ScLaTiAlO6 [R3] was studied in DFT (LDA), where its heat of formation equals -3.55 eV/atom.

HfCrN$_2$ [No. 123] was studied in DFT-PBEsol, where its heat of formation equals -1.26 eV/atom.

NiAuAg$_6$In$_4$ [No. 8] was studied in DFT-r2SCAN (remark: doubtful: it includes the strain energy of another functional's geometry), where its heat of formation equals -0.03 eV/atom.

HfCoNiSi2 [Cmme] was studied in DFT-PBE (remark: doubtful: it includes the strain energy of another functional's geometry), where its heat of formation equals -0.73 eV/atom.

GaAlO$_3$ [No. 161] was studied in DFT-r2SCAN (remark: doubtful: it includes the strain energy of another functional's geometry), where its heat of formation equals -2.73 eV/atom.

LiAgAu2Br8 [P-1] was studied in DFT (LDA) (remark: doubtful: it includes the strain energy of another functional's geometry), where its heat of formation equals -0.68 eV/atom.

Within DFT-r2SCAN, TaSi$_4$C$_5$ [No. 44] (remark: doubtful: it includes the strain energy of another functional's geometry) is found to have a heat of formation of -0.13 eV/atom.

Within DFT-PBE, MoZrV2Si4 [Pmm2] (remark: doubtful: it includes the strain energy of another functional's geometry) is found to have a heat of formation of -0.29 eV/atom.

A 2D sheet of CuSnO$_2$ was studied in DFT-PBE, where its heat of formation equals -0.73 eV/atom.

Within DFT-PBE, MgHgSeTe [No. 156] is found to have a heat of formation of -0.59 eV/atom.

Within DFT-PBEsol, Mn$_2$HgTe$_3$ [No. 119] (spins ferromagnetic) is found to have a heat of formation of 0.04 eV/atom.

Within WC, Sc4GaN5 [R-3m] (remark: doubtful: it includes the strain energy of another functional's geometry) is found to have a heat of formation of -1.70 eV/atom.

Within revPBE, HfNbCN [No. 160] (remark: doubtful: it includes the strain energy of another functional's geometry) is found to have a heat of formation of -1.16 eV/atom.

CoNi$_3$Ge$_2$Si$_2$ [No. 6] was studied in DFT-r2SCAN, where its heat of formation equals -0.35 eV/atom.

Within r²SCAN+rVV10, ScTaCl$_8$ [No. 3] (remark: doubtful: it includes the strain energy of another functional's geometry) is found to have a heat of formation of -1.92 eV/atom.

Within PBE+U, RbLiCrO$_3$ [No. 63] is found to have a heat of formation of -2.03 eV/atom.

TaNb3As2Bi2 [Cm] was studied in DFT-PBEsol, where its heat of formation equals -0.20 eV/atom.

Within MACE-MPA-0 (machine-learned potential), AgSn$_3$ [No. 187] is found to have a heat of formation of 0.07 eV/atom.

Within DFT (LDA), PbZrO$_3$ (lead(II) zirconate) [No. 38] (remark: doubtful: it includes the strain energy of another functional's geometry) is found to have a heat of formation of -2.77 eV/atom.

Within DFT-PBE, CoAg [No. 194] (spins ferromagnetic) is found to have a heat of formation of 0.44 eV/atom.

Within RPBE, ScInAl$_2$O$_6$ [No. 146] is found to have a heat of formation of -2.58 eV/atom.

Within SCAN, ordered PtGe$_{0.5}$Si$_{0.5}$ [No. 26] (remark: doubtful: it includes the strain energy of another functional's geometry) is found to have a heat of formation of -0.69 eV/atom.

Ir$_2$GaBi [No. 187] was studied in PET-OMAD-S (machine-learned potential), where its heat of formation equals 0.04 eV/atom.

TiNb3Co8 [P-4m2] was studied in DFT-PBE, where its heat of formation equals -0.20 eV/atom.